Simulation summary

cubic InBH4 [F-43m] | r²SCAN+rVV10 | heat of formation 0.03 eV per atom
tetragonal NaMg5As [P4/nmm] | r²SCAN+rVV10 | heat of formation -0.25 eV per atom